With HSE06-D3(BJ)//r2SCAN+rVV10, we obtain for the reaction Hf(NMe2)4 → HfC8H24N4(H)* (in which the surface's O-H bond parts, with what it took from the surface in brackets; Hf(NMe2)4 = tetrakis(dimethylamido)hafnium) at a full inhibitor layer of (diethylamino)trimethylsilane (bound by SiMe3(NEt2) + H* → SiC3H9* + C4H11N; 2.5 per nm²) on amorphous HfO<sub>2</sub> with 6.7 OH per 100 Å² of surface (supercell area of 1.19 nm²) (remark: not checked against measurements; a product has no bond to the surface, and might desorb; one patch of a glass that a learned potential made) a reaction energy (from the separated reactants to the adsorbed products) of -0.83 eV.